1. SiO2 [Cmce]: r²SCAN ⟨q_Bader⟩(Si) 3.38 e, ⟨q_Bader⟩(O) -1.69 e
2. BaBr2F2Sr [P4mm]: r²SCAN ⟨q_Bader⟩(Ba) 1.63 e, ⟨q_Bader⟩(Sr) 1.69 e, ⟨q_Bader⟩(Br) -0.79 e, ⟨q_Bader⟩(F) -0.86 e
3. Al6O12PoYb4 [I-43m]: r²SCAN ⟨q_Bader⟩(Yb) 1.61 e, ⟨q_Bader⟩(Al) 2.57 e, ⟨q_Bader⟩(Po) -1.42 e, ⟨q_Bader⟩(O) -1.70 e
4. O14Si4V2Zn3 [C2/c]: r2SCAN+U ⟨q_Bader⟩(Zn) 1.38 e, ⟨q_Bader⟩(V) 1.96 e, ⟨q_Bader⟩(Si) 3.33 e, ⟨q_Bader⟩(O) -1.53 e